With rev-vdW-DF2, we obtain for Ru(Me-amd)2(CO)2 adsorbed on Al/Ru-terminated RuAl(110) (Me-amd: N,N'-dimethylacetamidinate) (remark: some starts fell apart, so it may be short-lived) a shortest bond from adsorbate Ru to surface Al of 2.57 Å, a shortest bond from adsorbate Ru to surface Ru of 2.85 Å, a shortest bond from adsorbate N to surface Ru of 2.10 Å, a shortest bond from adsorbate N to surface Al of 2.03 Å, a shortest bond from adsorbate C to surface Ru of 1.98 Å and a shortest bond from adsorbate C to surface Al of 2.47 Å.